Calculated properties

AlF3 adsorbed on the Ir(111) surface / optB88-vdW//rev-vdW-DF2 (remark: the same calculation in rev-vdW-DF2 missed its lab check on binding energies) / free energy of adsorption with harmonic vibrational contributions at 200 °C and 10 Pa: -0.03 eV / free energy of adsorption with harmonic vibrational contributions at 300 °C and 10 Pa: 0.22 eV / free energy of adsorption with harmonic vibrational contributions at 400 °C and 10 Pa: 0.46 eV